Mn$_3$FeCoPd$_2$Ni (space group C2/m); PBEsol (remark: doubtful: the cell and its end members may not have kept one structure); energy of mixing from Fe4CoPd2Ni and Mn4CoPd2Ni in the I4/mmm structure 37.70 meV/atom
Mn$_2$Fe$_2$CoPd$_2$Ni (space group Fmmm); HISS (remark: doubtful: it includes the strain energy of another functional's geometry); energy of mixing from Fe4CoPd2Ni and Mn4CoPd2Ni in the I4/mmm structure 59.92 meV/atom